DFT results

We ran r2SCAN+SOC on positive charge carriers (holes) in orthorhombic BeO4Y2 (No. 62) and found that its Seebeck coefficient at 600 K (doping 1e+18 per cm³) is 738 μV/K, its Seebeck coefficient at 600 K (doping 1e+19 per cm³) is 540 μV/K, its Seebeck coefficient at 600 K (doping 1e+20 per cm³) is 344 μV/K and its Seebeck coefficient at 600 K (doping 1e+21 per cm³) is 167 μV/K.